Within rev-vdW-DF2, BH<sub>2</sub>OC(CH<sub>3</sub>)(CHC(CH<sub>3</sub>)(O))(ads) on Mo(110) is found to have a longest O–C bond in the adsorbed species of 1.43 angstrom and a length of the longest C-C bond within the adsorbed species of 1.52 angstrom.